compound & symmetry & system & functional & remark & formation energy with the Fermi level at midgap [eV] \\
\hline
TiSnO4 & Cm & point defect Ti_Sn, site 2a at 0.68 0 0.15, in the growth that favours it most & r2SCAN with HSE06 band edges & further charges may be stable & 0.00 \\
PtO2N2 & R-3m & point defect C_O, in equilibrium with the phases into which the crystal would decompose & r2SCAN+rVV10 with HSE06 band edges & further charges may be stable & 4.80 \\
GeAs2O4 & P21/c & point defect O_i, in the growth that favours it most & r2SCAN with HSE06 band edges & further charges may be stable & 1.10 \\
HgGa4P4Se & R3m & point defect Li_Hg, in the growth that favours it most & r2SCAN with HSE06 band edges & - & 0.12 \\
chalcopyrite MgGeSb2 & - & point defect Mg_Ge, in the growth that favours it most & r2SCAN+rVV10 with HSE06 band edges & further charges may be stable & 0.75 \\
ZnS & P3m1 & point defect Zn_S, site 1b at 1/3 2/3 0.84, in the growth that favours it most & r2SCAN with HSE06 band edges & - & 2.83 \\
AgCd2GaS4 & I-42m & point defect Ni_Ga, in the growth that favours it most & r2SCAN with HSE06 band edges & further charges may be stable & 0.93 \\
Zn2SeS & P-4m2 & Se on S's site, in the growth that favours it most & r2SCAN with HSE06 band edges & - & 0.02 \\